Simulation summary

Crystal  Symmetry  System  Method  Result
cubic HfFe4Al  F-43m  V_Hf⁰ center, cell size N_atoms = 24  WC  density of states N(E) averaged over approximately EF ± 0.4 eV 0.893 states/eV per atom; spin polarization ratio near the Fermi energy 0.06 %; total spin moment per cell 24.01 μ_B; largest local magnetic moment (spin contribution) 1.614 μ_B
TaB  Cmcm  Nb substituting for Ta, 7.14% Nb  DFT (PBEsol)  density of states N(E) averaged over approximately EF ± 0.4 eV 0.211 states/eV per atom
Mg3RhAl3Si2  P31m  -  TM  density of states N(E) averaged over approximately EF ± 0.4 eV 0.332 states/eV per atom
tetragonal NbSi4C5  I-4m2  C_Si⁰ center (site 2 of 2), cell size N_atoms = 50  r²SCAN+D3(BJ)-ATM  density of states N(E) averaged over approximately EF ± 0.4 eV 0.244 states/eV per atom